DFT results

Q: What does HSE06 hybrid DFT give for N occupying the oxygen site in a-InGaZnO4 cooled from the melt at 270 K/ps (remark: a learned potential made the glass; not checked against measurements, and a related check on crystals missed; a single hole may be bound too weakly)?
A: The SD of the (+1/0) CTL over sites is 0.39 eV, the SD of the (0/-1) CTL over sites is 0.40 eV, the width (standard deviation) of the distribution over sites of VBM-referenced (+1/0) transition levels is 0.39 eV and the width (standard deviation) of the distribution over sites of VBM-referenced (0/-1) transition levels is 0.38 eV.

Q: What does r²SCAN+rVV10 give for a top Ni atom (originally bonded to 5 O) carrying 1 OCH3 (the surface has 1 H on its O atoms) on pristine NiO(100) surface (1.38 nm² cell)?
A: The Bader atomic charge of Ni is 1.26 e, the sum of the Bader charges of the ligands is -0.65 e, the Δz(Ni), outward positive is 0.22 Å, the d_min(Ni–surface) is 2.10 Å and the remaining surface coordination of the Ni atom, ligands excluded is 4.

Q: What does ωB97M-V//ωB97X-D3(BJ) give for the gas-phase dissociation SiMe3(StBu) → SiMe3 + StBu (remark: not checked against measurements)?
A: The ΔE_diss(0 K) is 3.92 eV.

Q: What does PBEsol on HSE06 geometries give for S on the N site (S_N) in beta-trisilicon tetranitride [P6_3/m] (charge -2, spin 1/2, on the N site with 3 Si at a mean 1.74 Å, about C1 symmetry, nucleus: Si with 3 N at 1.79 to 1.80 Å and 1 S at 2.21 Å, with the most spin) (remark: this charge is never the stable one)?
A: The N↑ − N↓ in the atom's Voronoi cell is 0.312 electrons.

Q: What does ωB97M-V with measured sublimation enthalpies give for Mo deposition via MoF5(g) + 5/8 Si2H6(g) → Mo(s) + 5/4 SiF4(g) + 15/8 H2(g) (remark: this method missed its lab check)?
A: The enthalpy of reaction at 298 K is -7.47 eV.

Q: What does RPBE give for a Cr-vacancy complex (Cr_Ru–V_Ru) in hexagonal close-packed elemental ruthenium (in the lowest form on its migration path)?
A: The solute local moment is 0.0 μ_B and the defect-induced magnetic moment change ΔM is 0.0 μ_B.

Q: What does PBEsol + dilute-defect thermodynamics give for an Al monovacancy (V_Al) in Cu3Al [Pmmn] (with the a axis shorter than b) (remark: the same calculation in r2SCAN missed its lab check on diffusion in compounds)?
A: The Arrhenius formation energy at 300 °C at exact stoichiometry is 1.65 eV, the effective formation energy at 300 °C with 0.2 at.% excess Al is 1.94 eV and the effective formation energy at 300 °C with 0.2 at.% excess Cu is 1.36 eV.

Q: What does GGA-PBEsol give for the band of the rock of AsH2 bonded to Ge (one mode per cell) at the reacting site after the step AsH3(g) → AsH2* + H* (at the two atoms of one dimer (bare Ge and bare Ge)) on (001) face of silicon (2×1 structure, rest of the surface covered with H) (2.4 nm² cell) (remark: the product may have lower forms)?
A: The harm. freq. is 591 cm-1.